Formula, Space group, System, experiment, Functional, Remark, Result
WMoSe₄, Pmma, -, -, SevenNet-0+D3(BJ) (machine-learned potential), -, V/N 20 Å³ per atom
NbW, Cmmm, "(010) surface plane, film thickness 6.8 Å", -, r2SCAN+SOC, doubtful, density of states N(E) averaged over approximately E_F ± 0.2 eV 0.910 states/eV per atom
HfNb₃C₄, R-3m, "Cᵢ× center, 32-atom supercell, elemental reference states", -, MACE-MPA-0 (machine-learned potential), -, formation enthalpy 4.5 eV
TaVO₅, P2₁/m, "(010) surface plane, film thickness 3.7 Å", -, PBEsol, -, surface energy σ 0.5 J m⁻²
AuAlAsBr, Cc, -, -, PBEsol, -, V/N 28 Å³ per atom
CuGaSSe, Cc, "(010) surface plane, film thickness 11.5 Å", -, SevenNet-0 (machine-learned potential), -, surface energy σ 0.4 J m⁻²
Li₂F, P-3m1, -, -, PBE, -, computed band gap 0.0 eV
Hf2SSe2Te, Cm, "sheet, 2 layers", -, PBE+D3(BJ), "doubtful: differences from other cells or methods may come from unequal k-meshes, smearings or other settings", density of states N(E) averaged over approximately E_F ± 0.2 eV 0.095 states/eV per atom
hexagonal niobium diboride, -, -, "a = 3.089, c = 3.3 Å (ε, AlB2 type)", r2SCAN, -, a-axis length 3.100 Å; c-axis lattice parameter 3.327 Å
AgBiAsI, R3m, "V_As× center, 28-atom supercell, elemental reference states", -, r2SCAN, -, formation enthalpy 1.1 eV
AgAu11In2Sn2, I4/mmm, -, -, PET-MAD-S 1.6 (machine-learned potential), -, max. Γ phonon freq. (computed cell) 139.7 cm⁻¹
Na₂CuF₄, P2₁/c, "(010) surface plane, film thickness 9.2 Å", -, PBEsol, -, conduction band minimum below the vacuum level 4.3 eV